DFT results

According to r²SCAN on r²SCAN+rVV10 geometries, a surface Hf atom (bonded to 6 O, and to O of the adsorbate; 1.9 Å below the adsorbate-free surface's top heavy atom; one of 2 alike) beside intact adsorbed tricarbonyl(2,3-dimethylbutadiene)ruthenium on hydroxylated monoclinic HfO2(-111), with 2.3 terminal OH and 2.3 bridging OH per nm² (coverage 0.76 per nm²) has a Bader charge of Hf (ground state) of 2.65 e, a Bader charge of Hf (with the core hole, counting its charge) of 2.79 e and a range of the initial-state Hf 4f7/2 shifts over the like atoms (highest less lowest) of 0.12 eV. According to r²SCAN, Hf_Al at the (111) APB in Al₃Sc (Pm3̄m) (R = 1/2[11̄0]) has a Bader charge of Hf (on the site nearest the fault plane) of 0.34 e, a distance from Hf to its nearest atom (on the site nearest the fault plane) of 2.835 Å, a Bader charge of Hf (far from the fault) of 0.38 e, a distance from Hf to its nearest atom (far from the fault) of 2.879 Å and a relaxation volume (far from the fault) of 11.2 Å³. According to r²SCAN on r²SCAN+rVV10 geometries, a Hf atom (in ClH2HfO2; bonded to 2 O and Cl, and to 2 O of the surface) of the adsorbed product of the step O-HfCl2(OH)* + H2O → O-HfCl(OH)2* + HCl (earlier: HfCl4 binds at O-H and loses Cl as HCl, then H2O replaces the grafted group's Cl with OH, releasing HCl) on α-cristobalite SiO2(101) with 4.9 single silanols per nm² (coverage 0.61 per nm²) (remark: the product may have lower forms) has a Bader charge of Hf (ground state) of 2.58 e, a Bader charge of Hf (with the core hole, counting its charge) of 2.74 e and an adsorbate's gain of Bader electrons with the core hole (which overstates the charge transfer) of 0.31. At the r²SCAN on r²SCAN+rVV10 geometries level, a Hf atom (bonded to 4 Cl, and to O of the surface) of intact adsorbed HfCl4 on (0001) surface of β-Si₃N₄ with OH and NH coverages of 6.0 and 6.0 nm⁻² (adsorbed at an areal density of 0.67/nm²) (remark: the surface is metastable, as it has a lower form; a bond of the surface opens) shows a Bader charge of Hf (ground state) of 2.44 e, a Bader charge of Hf (with the core hole, counting its charge) of 2.47 e and an adsorbate's gain of Bader electrons with the core hole (which overstates the charge transfer) of 0.25. According to r²SCAN, a Hf atom (bonded to 7 O at 2.06 to 2.35 Å and 1 N at 2.68 Å; 2.7 Å into the monoclinic HfO2(010) from the electrode's outer plane) in a stack of monoclinic HfO2(010) between TiN(001) electrodes (remark: one small model of the interface; the stack has a lower, rebuilt form) has a Bader charge of Hf (ground state) of 2.71 e and a gain of electrons on the atom with a core hole (in the bands within about 1 eV of the Fermi level) of 0.48. According to r²SCAN, Ga on Hf's site next to a vacancy of O in HfZrO4 (Pc) (polar orthorhombic phase, Hf and Zr in alternate (001) planes, charge -1, on the O site with 2 Hf at 2.04 to 2.14 Å and 1 Zr at 2.17 Å) has a Bader charge of Hf (one atom 4.0 Å from the defect's centre) of 2.66 e, a Bader charge of Zr (one atom 4.1 Å from the defect's centre) of 2.68 e and a Bader charge of Hf (one atom 4.8 Å from the defect's centre) of 2.66 e.